We ran HSE06 ΔSCF on r2SCAN+rVV10 geometries on a Cl atom (in Cl5Si2; bonded to Si; one of 4 alike) of reacted Si2Cl6 (split into Cl5Si2 (on O and Zn) and Cl (on Ga)) on bare a-InGaZnO4 surface (at a coverage of 0.86/nm²) (remark: not checked against measurements; one small patch, and a learned potential made the glass; other products may be lower) and found that its Cl 2p3/2 binding energy minus that of Cl bonded to Si in gaseous Si2Cl6 is -0.74 eV.
We ran HSE06 on r2SCAN geometries on heavily doped β-Ga2O3 (C2/m) in which Cl occupies 1.67% of the O positions (N_Cl = 9.5×10²⁰ cm⁻³) (periodic array of neutral dopants, site beside 3 Ga (1 of them tetrahedral), at the undoped r2SCAN lattice, no spin-orbit coupling) (remark: this method missed its lab check) and found that its rigid-band electron optical mass along [100] of the dopant-free host at the same carrier concentration is 0.424 m₀, its m*_opt along b (rigid-band model of the undoped host at the same electron density) is 0.410 m₀ and its optical mass for E ⊥ ab in the rigid-band model of the undoped crystal at matched electron density is 0.405 m₀.